{"compound": "clean Cu(111)", "system": "reaction [C2H5O]* + HfCp(NMe2)3 → NMe2* + [C2H5O]Hf(C5H5)(NMe2)2 (HfCp(NMe2)3 = (cyclopentadienyl)tris(dimethylamido)hafnium) at a full inhibitor layer of ethanol (bound by EtOH → C2H5O* + ½ H2; 4.7 per nm²), 1.48 nm² supercell", "method": "rev-vdW-DF2//r²SCAN+rVV10", "remark": "not checked against measurements; the separated products may be too high", "reaction energy (from the separated reactants to the separated products) [eV]": 0.69}
{"compound": "gas-phase reaction SeH(SiH3) → SeH + SiH3", "method": "CCSD(T)//PBE0-D3(BJ)", "bond dissociation enthalpy at 298 K [kJ/mol]": 316.8}
{"compound": "hydroxylated (-111) surface of monoclinic ZrO2 with 4.5 bridging OH groups per nm²", "system": "surface Zr atom (bonded to 6 O; 1.3 Å below the adsorbate-free surface's top heavy atom) beside the adsorbed product of the step OH* + aniline → NHPh* + H2O, at a coverage of 0.75/nm²", "method": "PBEsol ΔSCF on r²SCAN+rVV10 geometries", "remark": "its lab check passed, but had no case like this; the product may have lower forms; less sure for a transition metal in a compound", "core-level Zr 3d5/2 binding-energy shift (relative to the substrate's own line) [eV]": 0.36}
{"compound": "gaseous Zr(NEtMe)3", "system": "name: tris(ethylmethylamido)zirconium", "method": "binary-encounter-Bethe (BEB) theory on Hartree-Fock orbitals with an ωB97M-V threshold", "remark": "not checked against measurements; Hartree-Fock's electronic state may differ from DFT's", "total electron-impact ionization cross section at 8 eV [Å²]": 1.01, "total electron-impact ionization cross section at 10 eV [Å²]": 1.95, "total electron-impact ionization cross section at 12 eV [Å²]": 3.25, "total electron-impact ionization cross section at 15 eV [Å²]": 6.30, "total electron-impact ionization cross section at 20 eV [Å²]": 13.6, "total electron-impact ionization cross section at 30 eV [Å²]": 24.7}
{"compound": "4H-SiC", "system": "substitutional Pt impurity at the Si site, polytype 4H, site Si_h, q = +2, N_def = 1E20 cm^-3, carrier scattering excluded", "method": "HSE06 (partly with r²SCAN force constants) + T-matrix and Boltzmann transport", "remark": "the same calculation in r2SCAN missed its lab check on dopants that give free carriers; the defect's scattering is probably a little low; from a small supercell, whose images affect the defect strongly", "mean phonon-defect scattering rate (2 THz) [ns⁻¹]": 6.2, "mean phonon-defect scattering rate (3 THz) [ns⁻¹]": 330, "mean phonon-defect scattering rate (4 THz) [ns⁻¹]": 300, "mean phonon-defect scattering rate (6 THz) [ns⁻¹]": 59, "mean phonon-defect scattering rate (8 THz) [ns⁻¹]": 63, "mean phonon-defect scattering rate (12 THz) [ns⁻¹]": 97}
{"compound": "clean Ru(0001)", "system": "ordered monolayer of the thiol C12H10S (R-SH → RS* + ½ H2, R = biphenyl-4-yl)", "method": "rev-vdW-DF2", "remark": "not checked against measurements; a small difference, which magnifies errors", "reaction energy per added molecule (on going from 3.17 to 3.97 per nm², negative if favourable) [eV]": -2.9, "reaction energy per added molecule (on going from 3.97 to 4.54 per nm², negative if favourable) [eV]": -1.8}
{"compound": "amorphous Al2O3 with a surface fluorine density of 7.2 nm⁻²", "system": "surface F atom (bonded to Al, and to Ga of the adsorbate; 0.5 Å below the adsorbate-free surface's top heavy atom) beside reacted GaMe3 (split into C2H6Ga (on F) and CH3 (on Al)), at a coverage of 0.90/nm²", "method": "HSE06 ΔSCF on r²SCAN+rVV10 geometries", "remark": "its lab check passed, but had no case like this; one small patch, and a learned potential made the glass; the surface is metastable, as it has a lower form; other products may be lower", "core-level F 1s binding energy (from the vacuum level of the adsorbate-free surface, calibrated to one measured line) [eV]": 692.89}
{"compound": "fluorinated (001)-oriented m-HfO2 slab with 7.6 bridge-bonded F atoms per nm²", "system": "Cl atom (bonded to Mo, and to Hf of the surface) of intact adsorbed MoO2Cl2, at a coverage of 0.95/nm²", "method": "r²SCAN ΔSCF on r²SCAN+rVV10 geometries", "remark": "its lab check passed, but had no case like this; one of several forms of this termination; the surface is metastable, as it has a lower form; partly dissociated, with a bond stretched by over 18%", "core-level Cl 2p3/2 binding energy (from the vacuum level of the adsorbate-free surface, calibrated to one measured line) [eV]": 204.41}
{"compound": "AlBr2I(ads) → AlBr2(ads) + I(ads) on Al-terminated γ-TiAl(110)", "method": "rev-vdW-DF2", "remark": "this method missed its lab check; the saddle is mainly another motion than the bond's breaking", "activation barrier from the adsorbed reactant [eV]": 0.06, "energy of the transition state relative to the gas-phase reactant [eV]": -2.13}
{"compound": "surface step MoCl* + H* → Mo* + HCl* on the Mo(321) surface", "method": "RPBE//rev-vdW-DF2", "remark": "probably too high; only an estimate, as no saddle converged; the top lies below the separated reactants or products", "activation barrier from the separately adsorbed reactants [eV]": 2.41}
{"compound": "clean C54-TiSi2(001)", "system": "3-hexyne adsorbed, 1.57 nm² supercell", "method": "r²SCAN+rVV10", "remark": "the adsorbed molecule has a nearly broken bond; the slab has a lower form", "change in the cell's dipole moment on adsorption (positive if its positive end points outward) [e Å]": 0.33, "change in work function on adsorption [eV]": -0.39, "zero-point correction to the adsorption energy [eV]": -0.01, "harmonic entropy of adsorption (250 °C, 1 bar) [J/(mol K)]": -225}
{"compound": "β-Si3N4(0001) substrate with reactive-site densities of 6.0 NH2/nm² and 6.0 NH/nm²", "system": "reaction N-Hf(NH2)(NMe2)2* + NH3 → N-Hf(NH2)2(NMe2)* + HNMe2 (co-reactant's ligand exchange; following N-H* + Hf(NMe2)4 → N-Hf(NMe2)3* + HNMe2 and then N-Hf(NMe2)3* + NH3 → N-Hf(NH2)(NMe2)2* + HNMe2; the grafted Hf is bonded to one NH and one NH2 of the surface), 1.50 nm² surface cell", "method": "r²SCAN+rVV10", "Bader charge of the reacting Hf atom at the transition state [e]": 2.51, "Bader charge of the reacting H atom at the transition state [e]": 0.49}
{"compound": "InGaZnO4 (amorphous, low density, 4.75 g/cm³)", "system": "In atom (bonded to 5 O at 2.10 to 2.26 Å), quenched structure 1, no defects", "method": "LAK on r²SCAN geometries", "remark": "such values missed their lab check, which had only other elements; a learned potential made the glass", "quadrupole coupling C_Q of ¹¹⁵In [MHz]": 242}
{"compound": "gaseous SnH3(NH2)", "system": "name: amidotrihydridotin", "method": "ωB97M-V//ωB97X-D3(BJ)", "remark": "the ion is at best metastable", "Sn 5p share of the extra electron's orbital in the relaxed anion [%]": 43, "N 2p share of the extra electron's orbital in the relaxed anion [%]": 20, "Sn 5s share of the extra electron's orbital in the relaxed anion [%]": 15, "H 1s share of the extra electron's orbital in the relaxed anion [%]": 14, "share of the extra electron's orbital in the relaxed anion that lies outside the free atoms' occupied shells [%]": 6, "root-mean-square radius of the extra electron's orbital in the relaxed anion [Å]": 2.4}
{"compound": "gaseous IrO2Br2⁻", "system": "anion of: dibromodioxoiridium", "method": "ωB97M-V//ωB97X-D3(BJ)", "ground-state spin multiplicity": 1}
{"compound": "gas-phase reaction Al(CH3CH(CH2)CH3)Br2 → Al(CH3CH(CH2)CH3)Br + Br", "method": "optB88-vdW//PBE0-D3(BJ)", "remark": "not checked against measurements", "reaction enthalpy at 298 K [kJ/mol]": 402.8}
{"compound": "CaF2(s)", "space_group": "Fm-3m", "system": "etch reaction CaF2(s) + NH3(g) → CaF2(NH3)(g)", "method": "RPBE//r²SCAN+rVV10", "remark": "only r2SCAN+rVV10 has a lab check's verdict", "overall reaction energy per atom removed [eV]": 2.43}
{"compound": "Cu2O(100) model of the Cu native oxide, with 5.6 bridging OH sites per nm²", "system": "reaction O-H* + HfCpCl3 → O-Hf(C5H5)Cl2* + HCl (HfCpCl3 = trichloro(cyclopentadienyl)hafnium), 1.43 nm² supercell", "method": "optB88-vdW//r²SCAN+rVV10", "remark": "not checked against measurements", "reaction energy (from the separated reactants to the adsorbed products) [eV]": -0.86, "reaction energy (from the separated reactants to the separated products) [eV]": -0.66, "desorption energy of the gaseous product [eV]": 0.20}
{"compound": "α-cristobalite SiO2(101) with 4.9 single silanols per nm²", "system": "reaction O-Si(nPr)Cl2* + H2O → O-SiCl2(OH)* + C3H8 (co-reactant's ligand exchange; following O-H* + Si(nPr)Cl3 → O-Si(nPr)Cl2* + HCl; the grafted Si is bonded to one O of the surface), 1.63 nm² cell", "method": "transition-state theory on ωB97M-V//r²SCAN+rVV10", "remark": "r2SCAN+rVV10 missed its lab check on barriers; a higher saddle may lie on the way", "log10 of the rate constant of crossing the barrier in s⁻¹ (from the adsorbed state, 300 °C)": -8.3, "log10 of the rate constant of crossing the barrier in s⁻¹ (from the adsorbed state, 400 °C)": -5.4}
{"compound": "amorphous In-Ga-Zn oxide (In:Ga:Zn = 1:3:6)", "system": "O atom (neighbours Zn at 1.97 Å (which has 4 O), Zn at 2.00 Å (4 O), In at 2.03 Å (5 O); 2.81 Å from the defect) at an O vacancy (charge 0; the missing O was bonded to 1 In, 2 Ga and 1 Zn; nearest metals Ga at 1.6 Å, Ga at 1.7 Å, Zn at 1.8 Å, In at 2.8 Å and Ga at 3.2 Å)", "method": "r2SCAN meta-GGA", "remark": "such values missed their lab check; a learned potential made the glass", "quadrupole coupling C_Q of ¹⁷O [MHz]": 5.40, "field-gradient asymmetry η": 0.28}
{"compound": "PbNb3S6", "space_group": "P63/mcm", "system": "crystal structure from r2SCAN", "method": "HSE06 + Boltzmann transport with a constant relaxation time", "remark": "the same calculation in r2SCAN missed its lab check on Hall coefficients for a constant mean free path; so anisotropic that a polycrystal's value can lie far from the mean; numerically unsure, as it hardly conducts in one direction", "ordinary weak-field Hall coefficient at 295 K (negative if electron-like) (field along a) [×10⁻¹⁰ m³/C]": 5.46, "ordinary weak-field Hall coefficient at 295 K (negative if electron-like) (field along c) [×10⁻¹⁰ m³/C]": 14.8, "ordinary weak-field Hall coefficient at 295 K (negative if electron-like) (averaged over directions) [×10⁻¹⁰ m³/C]": 8.56}
{"compound": "gas-phase reaction BiMe3 + H2O → BiMe2(OH) + CH4", "method": "ωB97M(2)//PBE0-D3(BJ)", "remark": "not checked against measurements; the barrier from the reactants' complex may be much higher", "activation enthalpy at 298 K (one step, from separated reactants) [kJ/mol]": 158.2}
{"compound": "Ir(CH2CHCH2)3_ads on iridium (111)", "method": "rev-vdW-DF2", "remark": "this method missed its lab check on binding energies", "harmonic free energy of adsorption at 10 Pa (200 °C) [eV]": -0.02, "harmonic free energy of adsorption at 10 Pa (300 °C) [eV]": 0.26, "harmonic free energy of adsorption at 10 Pa (400 °C) [eV]": 0.54}
{"compound": "argutite (GeO2)", "system": "O monovacancy neighboring a substitutional N impurity at the O site, most stable geometry for each charge state", "method": "HSE06 hybrid DFT", "remark": "not checked against measurements", "transition level above valence band (+2/+1) [eV]": 1.27, "pressure coefficient of the transition level's height above the valence band (+2/+1) [meV/GPa]": -7, "pressure coefficient of the transition level's depth below the conduction band (+2/+1) [meV/GPa]": 59}